Calculated properties

formula	symmetry	system	functional	remark	result
monoclinic C11H7N	No. 4	+2.25% biaxial strain in the (001) plane, other dimensions held	r²SCAN+D3(BJ)	-	hole mass (harmonic mean over directions) 3.032 m_e
monoclinic ordered Cd0.25Hg0.25Zn0.5Te	No. 6	-	LMBJ	-	hole mass (harmonic mean over directions) 0.294 m_e
triclinic ordered OsAsTe0.5Se0.5	No. 2	-	MS-B86bl	-	hole mass (harmonic mean over directions) 0.557 m_e
tetragonal BiSeO	No. 139	-	r2SCAN	-	hole mass (harmonic mean over directions) 0.628 m_e
monoclinic Ca2GeS3	No. 15	-	rSCAN	-	hole mass (harmonic mean over directions) 0.795 m_e; median energy of the optical transitions 5.137 eV
monoclinic ordered Ba0.5Sr0.5Tl2O2	No. 10	-	r²SCAN+rVV10	-	hole mass (harmonic mean over directions) 0.600 m_e
cristobalite-type GeO2	No. 92	-	PBEsol	-	hole mass (harmonic mean over directions) 2.930 m_e
tetragonal HfGeO4	No. 119	-	r2SCAN	-	hole mass (harmonic mean over directions) 3.525 m_e; shear modulus (Hill average) 64.56 GPa; Young's modulus (Hill average) 174.4 GPa; elastic constant C11 336.4 GPa; elastic constant C12 110.6 GPa
cubic Kr	No. 225	at 2 GPa	LDA	doubtful	hole mass (harmonic mean over directions) 1.055 m_e
Cs6BiSbSe6	R3m	-	r2SCAN	-	hole mass (harmonic mean over directions) 2.354 m_e; median energy of the optical transitions 5.654 eV
tetragonal HgK2SiSe4	No. 121	on the lattice of K2HgGeSe4	LDA	-	hole mass (harmonic mean over directions) 0.972 m_e
monoclinic TlAsP2Se6	No. 4	-	PBEsol	-	hole mass (harmonic mean over directions) 0.843 m_e